Computed values

Calculations on glassy SiO2-SrO-La2O3 (20 mol% SrO and 5.3 mol% La2O3, balance SiO2) with r2SCAN+rVV10 (remark: a learned potential made the glass; this method failed its lab check; its conductivities tend to be low) yield an Allen–Feldman κ at 600 K of 0.781 W/(m K).